{"formula": "uncovered (110) face of molybdenum", "case": "surface Mo atom (bonded to 10 Mo, and to C and O of the adsorbate; level with the adsorbate-free surface's top heavy atom; one of 6 alike) beside the adsorbed product of the step Mo(CO)6 → Mo(CO)5* + CO*, surface coverage 0.89 nm⁻²", "xc": "RPBE ΔSCF on r2SCAN+rVV10 geometries", "remark": "its lab check passed, but had no case like this; the product may have lower forms", "molybdenum 3d5/2 electron binding energy below the Fermi level after calibration against a single experimental peak [eV]": 227.79, "XPS chemical shift of Mo 3d5/2 from the substrate component [eV]": -0.10}